{"formula": "Ta4N3", "sg": "I4/mmm", "case": "H trapped at a vacancy of N, the lowest of the inequivalent N sites, H next to 6 Ta, including the vacancy's formation, H taken from H2 gas, removed N referred to the pure element", "xc": "PBEsol on rescaled r2SCAN geometries", "remark": "not checked against measurements; a site further from the vacancy may bind it more", "solution energy E_sol excluding zero-point energy [eV]": 1.73, "energy of dissolution (r2SCAN ZPVE included) [eV]": 1.78}
{"formula": "amorphous CaMgSi2O6 network", "case": "one H2 molecule, lowest-energy solute site in one amorphous cell, centred 2.62 Å from the nearest atom of the solute-free host, minimum solute–host separation r(H–O) = 2.38 Å", "xc": "rev-vdW-DF2 on r2SCAN+rVV10 geometries", "remark": "not checked against measurements; a learned potential made the glass", "solution energy E_sol (gas-phase reference, negative = bound) [eV]": -0.03}
{"formula": "WC", "sg": "P-6m2", "case": "point defect Pd(W), chemical potentials bounded by the elemental phases or spontaneous vacancy formation, competing compounds not considered", "xc": "RPBE on r2SCAN geometries", "remark": "not checked against measurements", "dissolution energy of Pd from bulk Pd (W-rich) [eV]": 3.56, "dissolution energy of Pd from bulk Pd (C-rich) [eV]": 3.15}
{"formula": "Ni3Si", "sg": "Pm-3m", "case": "V_Si–Br complex, Br coordinated by 12 Ni, vacancy formation energy included, Br referenced to Br2 gas and removed Si to elemental Si", "xc": "r2SCAN meta-GGA", "remark": "not checked against measurements", "solution energy E_sol excluding zero-point energy [eV]": 4.83, "zero-point-corrected energy of solution ΔE_sol [eV]": 4.85}
{"formula": "TiSi", "sg": "Pnma", "case": "point defect Nb(Ti), chemical potentials bounded by the elemental phases or spontaneous vacancy formation, competing compounds not considered", "xc": "RPBE on r2SCAN geometries", "remark": "not checked against measurements", "dissolution energy of Nb from bulk Nb (Ti-rich) [eV]": 0.25, "dissolution energy of Nb from bulk Nb (Si-rich) [eV]": -1.23}
{"formula": "ZrB2", "sg": "P6/mmm", "case": "point defect Mn(i)", "xc": "PBEsol on r2SCAN geometries", "remark": "not checked against measurements; may not be converged with the cell's size; it pushes an atom of B off its site", "dissolution energy of Mn, referenced to bulk Mn [eV]": 8.13}
{"formula": "borosilicate glass with an atomic ratio B:Si = 4:15 (modeled as Si30B8O72)", "case": "one N2 molecule, lowest-energy solute site in one amorphous cell, centred 3.52 Å from the nearest atom of the solute-free host, minimum solute–host separation r(N–O) = 3.24 Å", "xc": "r2SCAN+rVV10", "remark": "not checked against measurements; the glass is a bond-switching model", "solution energy E_sol (gas-phase reference, negative = bound) [eV]": -0.32, "zero-point vibrational energy (ZPVE) correction to the solution energy [eV]": 0.02}
{"formula": "Mo3Si", "sg": "Pm-3n", "case": "interstitial Li", "xc": "r2SCAN meta-GGA", "remark": "not checked against measurements", "dissolution energy of Li, referenced to bulk Li [eV]": 5.22}
{"formula": "an extra Be atom in amorphous Ti35Al15N50", "case": "relaxed from the largest voids, mean over sites", "xc": "RPBE on r2SCAN geometries", "remark": "not checked against measurements; a learned potential made the glass; the glass settled further at some sites", "E_sol (ref. bulk Be) [eV]": 0.08}
{"formula": "ZrC", "sg": "Fm-3m", "case": "interstitial B, most stable site, B next to 3 C and 1 Zr, B taken from α-rhombohedral B", "xc": "r2SCAN+rVV10 on rescaled r2SCAN geometries", "remark": "not checked against measurements", "solution energy E_sol excluding zero-point energy [eV]": 2.56}
{"formula": "NiSi2", "sg": "Fm-3m", "case": "point defect Cd(i)", "xc": "r2SCAN meta-GGA", "remark": "not checked against measurements; it pushes an atom of Si off its site", "dissolution energy of Cd, referenced to bulk Cd [eV]": 5.13}
{"formula": "Al3Sc", "sg": "Pm-3m", "case": "Be on Sc's site, rich limits set by the pure elements or spontaneous vacancies, ignoring other compounds", "xc": "optB86b-vdW on r2SCAN geometries", "remark": "not checked against measurements", "dissolution energy of Be from bulk Be (Al-rich) [eV]": 1.55, "dissolution energy of Be from bulk Be (Sc-rich) [eV]": 3.47}
{"formula": "RhSi", "sg": "Pnma", "case": "point defect Nb(i)", "xc": "r2SCAN meta-GGA", "remark": "not checked against measurements; it pushes an atom of Rh off its site", "dissolution energy of Nb, referenced to bulk Nb [eV]": 3.75}
{"formula": "Ti2N", "sg": "P42/mnm", "case": "Hf on Ti's site", "xc": "RPBE on r2SCAN geometries", "remark": "not checked against measurements", "heat of solution of hafnium (references: bulk Hf and bulk Ti) [eV]": 0.46}
{"formula": "amorphous GeO2", "case": "one N2 molecule, at one cell's lowest site, centred 3.13 Å from the nearest atom of the undisturbed glass, closest contact N to O 3.08 Å", "xc": "r2SCAN on r2SCAN+rVV10 geometries", "remark": "not checked against measurements; a learned potential made the glass", "solution energy E_sol (gas-phase reference, negative = bound) [eV]": -0.07}
{"formula": "interstitial Sn in amorphous Mo2C", "case": "largest interstitial voids as initial sites, relaxed, arithmetic mean over sites", "xc": "r2SCAN meta-GGA", "remark": "not checked against measurements; a learned potential made the glass", "E_sol (ref. bulk Sn) [eV]": 2.20}